DFT results

ZnCdGa$_{4}$O$_{8}$ [C2/m, #12], +1.2% shear strain between [001] and [010] by DFT-PBEsol (remark: doubtful) => average high-frequency dielectric constant 4.710, long-wavelength refractive index n$_{∞}$ averaged over polarisation directions 2.170
BaZn2AlSn [I4mm] by DFT-PBEsol => DOS within ~0.2 eV of E$_{F}$ 0.340 states/eV per atom, G$_{VRH}$ 25.38 GPa, Young's modulus E in the Hill approximation 65.67 GPa, elastic modulus C$_{11}$ 92.55 GPa, elastic modulus C$_{12}$ 24.39 GPa, elastic modulus C$_{13}$ 39.89 GPa
Ga$_{3}$AlPAs$_{3}$ [Amm2, #38] by DFT-r2SCAN => unit-cell parameter a 3.972 Å, lattice parameter b 7.943 Å, c-axis lattice parameter 11.23 Å, crystallographic density D$_{x}$ 4.610 g/cm³, mean nearest-neighbour (NN) spacing 2.412 Å
CaBr$_{3}$ [P$\bar{1}$, #2], on the lattice of SrBr3 by DFT-HSE06 => calculated band gap 2.7 eV
SrPb$_{4}$S$_{5}$ [Immm, #71] by MACE-MPA-0 (machine-learned potential) => formation energy from the elements -0.9 eV atom⁻¹
LaHTeSe [Pm] by DFT-r2SCAN (remark: doubtful) => directional harmonic mean hole mass ⟨1/m$_{h}$*⟩⁻¹ 0.539 m_0
K$_{2}$PbSnP$_{2}$ [P3m1, #156] by DFT-PBEsol => atomic volume 30 Å³ per atom
HfZrSi$_{2}$O$_{8}$ [I$\bar{4}$, #82] by HSEsol => calculated E$_{g}$^dir 6.234 eV
Ca$_{2}$CN$_{2}$Cl$_{2}$ [C2/m, #12] by WC => directional harmonic mean hole mass ⟨1/m$_{h}$*⟩⁻¹ 1.610 m_0
CuSnF6 [P-1] by DFT-HSE06 => largest local magnetic moment (spin contribution) 0.868 Bohr magnetons
ordered ZnS$_{0.5}$Se$_{0.5}$ [P$\bar{4}$m2, #115], +2.4% biaxial strain in the (001) plane, other dimensions held by DFT-PBEsol (remark: without LO-TO splitting) => highest optical phonon frequency at Γ 295 cm⁻¹
B$_{2}$NAs [P$\bar{4}$m2, #115], +0.8% uniaxial strain along [001] by DFT-r2SCAN (remark: without LO-TO splitting) => highest optical phonon frequency at Γ 859 cm⁻¹